Calculated properties

AuAg2 (C2/m), -0.75% biaxial strain in the (001) plane / HSE06 / computed energy band gap 0.00 eV
Sb4SeTe5 (R-3m) / HSE06 / computed energy band gap 0.35 eV
WAu4 (R-3m) / AM05 / computed energy band gap 0.00 eV
AuCuCoSn (P3m1), at 10 GPa / r2SCAN / computed energy band gap 0.00 eV
cubic Mg2Si, +1% biaxial strain in the (110) plane / PBEsol (remark: doubtful: the gap is so narrow that the bands may be crossed or inverted) / computed energy band gap 0.07 eV [observed: unstrained Mg2Si (cubic, Fm-3m): band gap = 0.77 eV]
Sr3InO (Pm-3m), +2% biaxial strain in the (001) plane / HSE06 / computed energy band gap 0.00 eV
CsNaPH (P3m1) / LDA (VWN) / computed energy band gap 0.92 eV
B4N2PAs (P3m1) / revTPSS / computed energy band gap 0.00 eV
tetragonal PbTiO3 / PBEsol / computed energy band gap 1.70 eV
Zn3InAlSe3S3 (P1) / CAM-B3LYP / computed energy band gap 5.35 eV
Ba2As (Fm-3m) / r2SCAN-L / computed energy band gap 0.00 eV
ordered Sn0.5Si0.5O2 (I-4), +4.5% biaxial strain in the (001) plane / DD-r2SCANH / computed energy band gap 7.84 eV
KMnTe2 (I-4m2) / HSE06 / computed energy band gap 0.00 eV
Mg5ZnO6 (P4/mmm), +3% biaxial strain in the (001) plane / mBJ / computed energy band gap 4.64 eV
KHI2 (I4/mcm), +1.5% biaxial strain in the (001) plane / PBEsol+D3(BJ) / computed energy band gap 3.73 eV
GaSb2BP4 (Pm) / PBEsol / computed energy band gap 0.50 eV
InWN3 (R3c), on the lattice of YWN3 / HSE06 / computed energy band gap 2.17 eV
MgCd5S4Te2 (P1) / HSE06 / computed energy band gap 1.61 eV
ZrSe2 (P6_3/mmc) / HSE06+D3(BJ) / computed energy band gap 0.43 eV [observed: ZrSe2 (P-3m1): band gap = 1.2 eV]
V2Al3Zn3 (C222) / HSE03 / computed energy band gap 0.00 eV
M-fergusonite LuNbO4, +0.8% uniaxial strain along [100] / SCAN+rVV10 / computed energy band gap 4.09 eV
SiGe3N4O2 (P1) / HSE06 / computed energy band gap 4.68 eV
scheelite-type SrWO4 / DD-r2SCANH / computed energy band gap 7.71 eV
Cs2AuI (Fm-3m) / PBEsol / computed energy band gap 2.85 eV